double perovskite Ba2InTaO6 / DD-r2SCANH with spin-orbit coupling / calculated band gap 6.76 eV
rhombohedral CuBe2O2F (#166), temperature: 300, grain: 20 / Boltzmann equation in r2SCAN+U / mean lattice thermal conductivity at 300 K by the Boltzmann equation in r2SCAN+U 78.82 W/(m K) / lattice thermal conductivity in its worst direction at 300 K by the Boltzmann equation in r2SCAN+U 60.40 W/(m K) / ratio of the best direction's lattice thermal conductivity to the worst's at 300 K by the Boltzmann equation in r2SCAN+U 1.46 / mean width of the phonons, as a share of their frequency, at 300 K by the Boltzmann equation in r2SCAN+U 0.52 % / share of the lattice thermal conductivity that is tunnelling between modes at 300 K by the Boltzmann equation in r2SCAN+U 0.52 % / mean lattice thermal conductivity in r2SCAN+U at 300 K in grains of 20 nm 23.3 W/(m K)
hexagonal MnB4 (#194) / r2SCAN meta-GGA / largest atomic moment 0.93 μB / magnetisation 0.26 T / size of the spin polarisation at Fermi level 42 % / lead of parallel spins over the best other order 28 meV per magnetic atom
rhombohedral LiCaCuSn2Te4 (#160) / HSE06 hybrid DFT / energy of formation -0.71 eV/atom